Calculations on the Ru dopant at a symmetric tilt grain boundary in bcc Mo (Σ17, boundary plane (530), rotation axis [001]) (boundary loaded with 1.15 solute atoms per nm²) with RPBE (remark: the same calculation in r2SCAN missed its lab check) yield a segregation energy at the most stable site, relative to the most stable site in bulk Mo (negative = bound) of -1.02 eV.